We ran r2SCAN+rVV10 on a top Y atom (originally bonded to 5 O) carrying 3 Cl and 1 py (the surface has 3 H on its O atoms; py = pyridine) on bare bixbyite Y$_2$O$_3$(111) surface (surface unit cell of 1.94 nm²) (remark: a state may be metastable) and found that its q$_{Bader}$(Y) is 2.19 e, its total ligand charge from Bader analysis is -2.40 e, its Y atom outward displacement is 0.79 Å and its shortest Y–surface bond length is 2.15 Å.